{"compound": "Cd4Zn4S5Se3", "space_group": "P3m1", "method": "DFT (PBEsol)", "lowest optical phonon frequency at Γ (imaginary shown as negative) [1/cm]": 20.01}
{"compound": "Tl2Fr2I3Br", "space_group": "No. 6", "method": "DFT (PBEsol)", "lowest optical phonon frequency at Γ (imaginary shown as negative) [1/cm]": 12.79}